{"compound": "H₂LaNpO₆", "space_group": "#2", "method": "r2SCAN shifted to the HSE06 gap with spin–orbit coupling", "onset of direct absorption at 1 per μm [eV]": 3.13, "calculated onset above band gap [eV]": 0.11, "onset of direct absorption at 10 per μm [eV]": 4.38, "direct absorption at 589 nm [per μm]": 0.00, "efficiency of an ideal solar cell 0.5 μm thick by direct absorption [%]": 2.9}
{"compound": "Mn3SnO8", "space_group": "P2", "method": "r2SCAN+U", "mean Bader basin volume (Mn) [Å³]": 6.7, "mean Bader basin volume (Sn) [Å³]": 9.5, "mean Bader basin volume (O) [Å³]": 11.0}
{"compound": "ordered LaMg₀.₅Zn₁.₅Pd₂", "space_group": "#115", "method": "r²SCAN", "interband ε2 (3 eV)": 8.0, "interband ε2 (5 eV)": 4.4}
{"compound": "O₆PbSe₂", "space_group": "#14", "method": "r²SCAN", "hole mass (at 6° from the normal to the bc plane) [m_e]": 2.3, "hole mass (along b) [m_e]": 2.4, "hole mass (at 6° from c) [m_e]": 4.5}